Calculated properties

Formula, Space group, System, Theory, Result
ordered Ta1.5Nb0.5O5, Cm, under an applied pressure of 4 GPa, DD-PBE0, computed minimum vertical band gap 3.443 eV
KAsN2, Fd-3m, -, HSE, computed energy band gap 1.96 eV
Al4Ni3Ru, P4/mmm, -, SevenNet-0 (machine-learned potential), Voigt–Reuss–Hill shear modulus 41.06 GPa; modulus of elasticity (Hill average) 114.4 GPa; C11 202.0 GPa; C12 169.1 GPa; C13 160.8 GPa; C33 223.4 GPa
MgLa2GeO6, R-3, -, GGA-PBEsol, CBM effective mass 2.24 m₀